r²SCAN shifted to the HSE06 gap gives Al5C3N [P63/mmc] a no(589 nm) of 2.53 and a refractive index for 589 nm light polarised parallel to the c-axis of 2.70.
r²SCAN+rVV10 shifted to the HSE06 gap predicts that monoclinic C15H13Cl2N5Zn [C2/c] has a RI at 589 nm (vibration direction 21° from a) of 1.63, a refractive index at 589 nm at 33° to the c axis of 2.10 and a refractive index along the b axis at 589 nm of 2.11.